Calculated properties

According to HISS, Ag10Au2AlSn3 [P4mm] (middle pair) (remark: doubtful: it includes the strain energy of another functional's geometry) has an interaction energy of the pair (negative for attraction) of 0.164 eV.

At the BEEF-vdW level, NbSi7N8O4 [P1] (two dopants in close proximity) (remark: doubtful: it includes the strain energy of another functional's geometry) shows an interaction energy of the pair (negative for attraction) of -1.069 eV.

According to r2SCAN+SOC, Sc3Ir6Al2Ga19 [C2] (two dopants in close proximity) (remark: doubtful: it includes the strain energy of another functional's geometry) has an interaction energy of the pair (negative for attraction) of -0.303 eV.

At the AM05 level, Ni7AgB4 [Imma] (middle pair) (remark: doubtful: it includes the strain energy of another functional's geometry) shows an interaction energy of the pair (negative for attraction) of -0.165 eV.

At the PET-MAD-S 1.6 (machine-learned potential) level, Ir6Cu6Al11Ga [P1] (middle pair) (remark: doubtful: the cells may differ in a second way, such as a distortion that only some of them made, so their differences needn't come from the stated change) shows an interaction energy of the pair (negative for attraction) of -0.222 eV.

At the PBEsol+D3(BJ) level, Na6Ca3Ge3Se2Br16 [P1] (two dopants in close proximity) (remark: doubtful: it includes the strain energy of another functional's geometry) shows an interaction energy of the pair (negative for attraction) of -0.859 eV.

At the PET-OMat-S (machine-learned potential) level, Fe25Ir2 [R3m] (far pair) shows an interaction energy of the pair (negative for attraction) of -0.028 eV.

According to SevenNet-0 (machine-learned potential), V8CdIr7 [Fmmm] (two dopants in close proximity) has an interaction energy of the pair (negative for attraction) of -0.292 eV.

At the MS1 level, As14Au2Te19 [P1] (middle pair) (remark: doubtful: it includes the strain energy of another functional's geometry) shows an interaction energy of the pair (negative for attraction) of -0.784 eV.

At the MACE-MPA-0 (machine-learned potential) level, ordered Ta0.25Nb1.75C [Cm] (middle pair) (remark: doubtful: the cells may differ in a second way, such as a distortion that only some of them made, so their differences needn't come from the stated change) shows an interaction energy of the pair (negative for attraction) of -0.042 eV.

At the BEEF-vdW level, Pt3BSi8P6 [P1] (far configuration) (remark: doubtful: it includes the strain energy of another functional's geometry) shows an interaction energy of the pair (negative for attraction) of 0.618 eV.

According to DFT (r2SCAN), Ga3Al19In2Sb24 [P31m] (two dopants in close proximity) has an interaction energy of the pair (negative for attraction) of 0.074 eV.

According to B3LYP, Ge3Bi10Se2Te21 [Cm] (middle pair) (remark: doubtful: it includes the strain energy of another functional's geometry) has an interaction energy of the pair (negative for attraction) of -0.349 eV.

According to HISS, CsK11Ga12H12 [P1] (far configuration) (remark: doubtful: it includes the strain energy of another functional's geometry) has an interaction energy of the pair (negative for attraction) of -0.001 eV.

At the DFT (r2SCAN) level, a sheet of Zr6PS9Te2 (far pair) (remark: doubtful: the reference from which the result counts may be unsound) shows an interaction energy of the pair (negative for attraction) of -0.648 eV.

At the DFT (LDA) level, K8CaSe9 [Cm] (far configuration) (remark: doubtful: it includes the strain energy of another functional's geometry) shows an interaction energy of the pair (negative for attraction) of 0.522 eV.